Crystal & Symmetry & System & Method & Result \\
\hline
double perovskite NaLaFeWO$_6$ & - & Lu substituting for La, substituted fraction x = 1/4 & PBEsol+DMFT & largest lasting magnetic moment of any d shell in the paramagnetic regime 3.800 μ_B; largest instantaneous d-shell magnetic moment 3.834 μ_B \\
GdNi$_4$Si & Cmmm, #65 & - & PBEsol+DMFT & largest lasting magnetic moment of any d shell in the paramagnetic regime 0.066 μ_B; largest instantaneous d-shell magnetic moment 1.008 μ_B; ratio of the quasiparticle effective mass to the band mass 1.286 \\
TiSi$_2$ & P2$_1$/m, #11 & - & PBEsol+DMFT & largest lasting magnetic moment of any d shell in the paramagnetic regime 0.065 μ_B; largest instantaneous d-shell magnetic moment 1.633 μ_B; ratio of the quasiparticle effective mass to the band mass 1.099 \\
TaFeB$_4$ (11$\bar{2}$0) & P6/mmm, #191 & 9.3 Å slab & PBEsol+DMFT & largest lasting magnetic moment of any d shell in the paramagnetic regime 0.683 μ_B; largest instantaneous d-shell magnetic moment 1.814 μ_B; ratio of the quasiparticle effective mass to the band mass 1.418 \\